tetragonal K2HgSnSe4 (space group I-42m, no. 121), (100) surface plane, 12.0 Å slab
functional: HISS
calculated band gap: 2.97 eV
experiment: bulk K2HgSnSe4 (tetragonal): band gap 2.01 eV

ZrNbAl4 (space group F-43m), Ti substituting for Zr, 1 in 4
functional: r²SCAN
density of states within about 0.4 eV of the Fermi level: 0.415 states/eV per atom